Simulation summary

α-cristobalite SiO2(101) with 4.9 single silanols per nm², band of the O-H stretch of weakly hydrogen-bonded OH bonded to Al and Si (one mode per cell) at the reacting site before the step Al-O-H* + HfCl4 → Al-O-HfCl3* + HCl (earlier: AlMe3 monomer binds at O-H and loses Me as CH4, then H2O replaces the grafted group's Me with OH, releasing CH4 (twice)), 1.6 nm² cell by r²SCAN+rVV10 (remark: such values missed their lab check in r2SCAN+rVV10) => harmonic frequency ω 3592 cm⁻¹, ν̃_harm with H replaced by ²H 2615 cm⁻¹